First-principles data

DFT-r2SCAN run on intermetallic HoNi9In2 (P4/mbm) finished: Bader partial charge averaged over Ho sites = 1.65 e, Bader partial charge averaged over Ni sites = -0.27 e, Bader partial charge averaged over In sites = 0.41 e
DFT-r2SCAN run on TiFe2Ir (F-43m) finished: calculated band gap including spin-orbit coupling = 0.00 eV